HSE06 + one-dimensional multiphonon theory gives vanadium incorporated on the Ga sublattice in monoclinic Ga2O3 (on the Ga site with 4 O neighbours at a mean 1.84 Å, net spin 0 μB at charge +2 and 1 μB at charge +1, in a metastable form at charge +1) (remark: the host also self-traps holes; the repulsion is overstated; such values missed their lab check badly, and real capture can be far faster) a direct multiphonon capture cross-section at 300 K (hole capture at charge +1) of 9.8e-22 cm², a direct multiphonon capture cross-section at 150 K (hole capture at charge +1) of 2.3e-23 cm², a direct multiphonon capture cross-section at 450 K (hole capture at charge +1) of 7e-21 cm², a direct multiphonon capture coefficient at 300 K (hole capture at charge +1) of 5.9e-15 cm³/s and an activation energy of the capture cross-section near 300 K (hole capture at charge +1) of 0.13 eV.